Formula; Space group; Theory; Result
AgYGe; F4̄3m, #216; r2SCAN meta-GGA; "mean force-constant self-term for Y 122 N/m; mean force-constant self-term for Ag 107 N/m; mean force-constant self-term for Ge 89 N/m"
Sn₁₂SrNa₁₀; I4̄3m, #217; r2SCAN meta-GGA; "mean force-constant self-term for Na 20 N/m; mean force-constant self-term for Sr 89 N/m; mean force-constant self-term for Sn 76 N/m"
normal spinel Mg2SnO4; Fd-3m; r2SCAN meta-GGA; "mean force-constant self-term for Mg 183 N/m; mean force-constant self-term for Sn 461 N/m; mean force-constant self-term for O 223 N/m"
SrCaMgSbP; Cmc21; r2SCAN+rVV10; "mean force-constant self-term for Sr 67 N/m; mean force-constant self-term for Ca 75 N/m; mean force-constant self-term for Mg 86 N/m; mean force-constant self-term for Sb 93 N/m; mean force-constant self-term for P 98 N/m"
Ga₆Ta₁₀N; P3̄1m, #162; r2SCAN meta-GGA; "mean force-constant self-term for Ta 233 N/m; mean force-constant self-term for Ga 197 N/m; mean force-constant self-term for N 186 N/m"
CdI2-type germanium diiodide; -; r2SCAN+rVV10; "mean force-constant self-term for Ge 48 N/m; mean force-constant self-term for I 47 N/m"
Mo2C; Pbcn; r2SCAN meta-GGA; "mean force-constant self-term for Mo 250 N/m; mean force-constant self-term for C 271 N/m"
CuN₂H₆Br; C2/c, #15; r2SCAN+rVV10; "mean force-constant self-term for Cu 176 N/m; mean force-constant self-term for N 815 N/m; mean force-constant self-term for H 258 N/m; mean force-constant self-term for Br 32 N/m"
BiK₃Se₃; P2₁3, #198; r2SCAN+rVV10; "mean force-constant self-term for K 32 N/m; mean force-constant self-term for Bi 135 N/m; mean force-constant self-term for Se 69 N/m"
AlTi₃C₄; Pm3̄m, #221; r2SCAN meta-GGA; "mean force-constant self-term for Ti 255 N/m; mean force-constant self-term for Al 130 N/m; mean force-constant self-term for C 228 N/m"
SnIn₂Te; I4̄2d, #122; r2SCAN+rVV10; "mean force-constant self-term for In 97 N/m; mean force-constant self-term for Sn 134 N/m; mean force-constant self-term for Te 84 N/m"
ErKTe₂; R3̄m, #166; r2SCAN+rVV10; "mean force-constant self-term for K 33 N/m; mean force-constant self-term for Er 98 N/m; mean force-constant self-term for Te 80 N/m"
RhAuO₂; P6₃/mmc, #194; r2SCAN meta-GGA; "mean force-constant self-term for Au 172 N/m; mean force-constant self-term for Rh 507 N/m; mean force-constant self-term for O 271 N/m"
Rh₃HfB; Pm3̄m, #221; r2SCAN meta-GGA; "mean force-constant self-term for Hf 106 N/m; mean force-constant self-term for Rh 183 N/m; mean force-constant self-term for B 242 N/m"
CuS2O5; C2/c; r2SCAN+rVV10; "mean force-constant self-term for Cu 212 N/m; mean force-constant self-term for S 657 N/m; mean force-constant self-term for O 290 N/m"
Ba4Ga4SnSe12; P-421c; r2SCAN+rVV10; "mean force-constant self-term for Ba 57 N/m; mean force-constant self-term for Ga 162 N/m; mean force-constant self-term for Sn 201 N/m; mean force-constant self-term for Se 107 N/m"